{"compound": "low-cristobalite SiO2(101) (single-silanol coverage: 4.9 nm⁻²)", "system": "band of the O-H stretch of hydrogen-bonded OH bonded to Si (one mode per cell) at the reacting site before the step O-Ru(C5H5)* + H2O + H2O → O-Ru(OH)* + CpH + H2O (earlier: RuCp2 binds at O-H and loses Cp as CpH), 1.6 nm² per periodic cell", "method": "r2SCAN+rVV10", "remark": "such values missed their lab check in r2SCAN+rVV10", "harmonic wavenumber [cm-1]": 3530, "harmonic wavenumber with D in place of H [cm-1]": 2574}
{"compound": "amorphous HfO2 with 6.7 OH per nm²", "system": "band of the antisymmetric Hf-O stretch of OH bonded to two Hf (the higher in wavenumber of 2 such; one mode per cell) at the reacting site after the step O-HfCl3* + H2O → O-HfCl2(OH)* + HCl (earlier: HfCl4 binds at O-H and loses Cl as HCl), 1.2 nm² cell", "method": "r2SCAN+rVV10", "remark": "such values missed their lab check in r2SCAN+rVV10; one small patch, and a learned potential made the glass; the product may have lower forms; less sure, as it couples to atoms that were held", "harmonic wavenumber [cm-1]": 609, "harmonic wavenumber with D in place of H [cm-1]": 584}
{"compound": "clean Ir(111)", "system": "band of the rock of CH3 bonded to Ga (the 2nd highest in wavenumber of 3 such; 2 modes per cell) at the reacting site after the step GaMe3 → GaMe2* + Me*, 1.0 nm² per periodic cell", "method": "r2SCAN+rVV10", "remark": "such values missed their lab check in r2SCAN+rVV10; the product may have lower forms", "harmonic wavenumber (intensity-weighted mean) [cm-1]": 690, "harmonic wavenumber with D in place of H [cm-1]": 523}
{"compound": "pristine (0001) face of beta-Si3N4", "system": "band of the N-C stretch of CH2 bonded to C and N (mixed with the C-C stretch of CH3 bonded to C; the 3rd highest in wavenumber of 4 such; 2 modes per cell) at the reacting site after the step Hf(NEtMe)4 → Hf(NEtMe)3* + NEtMe*, 1.5 nm² per periodic cell", "method": "GGA-PBEsol", "remark": "such values missed their lab check in r2SCAN+rVV10; the product may have lower forms", "harmonic wavenumber (intensity-weighted mean) [cm-1]": 864}
{"compound": "bare Ru(0001)", "system": "band of the antisymmetric W-F stretch of F bonded to Ru and W (the higher in wavenumber of 2 such; one mode per cell) at the reacting site after the step WF6 → WF5* + F*, 1.0 nm² cell", "method": "r2SCAN+rVV10", "remark": "such values missed their lab check in r2SCAN+rVV10; the product may have lower forms", "harmonic wavenumber [cm-1]": 483}
{"compound": "wurtzite GaN", "space_group": "P63mc", "system": "Li on Ga's site, charge -2, C3v symmetry, local vibrational mode: the 2nd highest of 7, mostly of atoms other than the defect's Li", "method": "RPBE at r2SCAN's lattice", "remark": "may lie within the host's longitudinal optical band", "harmonic wavenumber [cm-1]": 730}
{"compound": "amorphous InGaZnO4 with 6.9 OH/nm²", "system": "gain peak (mostly the O-H stretch of hydrogen-bonded OH bonded to Mo) in the infrared difference spectrum (after less before, reacting groups only, field normal to the surface, 20 cm-1 line width) of the step O-MoO2Cl* + H2O → O-MoO2(OH)* + HCl (earlier: MoO2Cl2 binds at O-H and loses Cl as HCl), 1.2 nm² per periodic cell", "method": "r2SCAN+rVV10", "remark": "such values missed their lab check in r2SCAN+rVV10; one small patch, and a learned potential made the glass; the product may have lower forms", "harmonic wavenumber [cm-1]": 1806}
{"compound": "(111) face of silicon with one OH grafted onto each outermost silicon atom", "system": "gain peak (mostly the symmetric C-H stretch of CH3 bonded to Si) in the infrared difference spectrum (after less before, reacting groups only, field normal to the surface, 20 cm-1 line width) of the step O-H* + SiMe3(NMe2) → O-SiMe3* + HNMe2, 1.2 nm² per periodic cell", "method": "r2SCAN+rVV10", "remark": "an idealized termination; the product may have lower forms", "harmonic wavenumber [cm-1]": 3015}
{"compound": "zinc-blende indium(III) phosphide", "space_group": "F-43m, cubic", "system": "B–H complex (B_In–H_i), charge +1, C3v symmetry, local vibrational mode: the highest of 10, mainly a stretch of P-H", "method": "RPBE at r2SCAN's lattice", "harmonic wavenumber (64-site cell, one k-point) [cm-1]": 2275}
{"compound": "m-zirconium dioxide", "system": "C–La complex (C_O–La_Zr), charge 0, at a 4-fold site of O, C1 symmetry, local vibrational mode: the highest of 2, mainly a stretch of O-C", "method": "HSE06 at r2SCAN's lattice", "remark": "its lab check passed, but had no case like this", "harmonic wavenumber [cm-1]": 1106}
{"compound": "hydroxylated alpha-Al2O3 (0001) carrying 15.3 × 10¹⁴ bridging OH/cm²", "system": "band of the Hf-O stretch of O bonded to two Al and Hf (mixed with the Al-O stretch of O bonded to two Al and Hf; one mode per cell) at the reacting site before the step O-HfCl3* + H2O → O-HfCl2(OH)* + HCl (earlier: HfCl4 binds at O-H and loses Cl as HCl), 1.4 nm² per periodic cell", "method": "rev-vdW-DF2", "remark": "such values missed their lab check in r2SCAN+rVV10", "harmonic wavenumber [cm-1]": 736}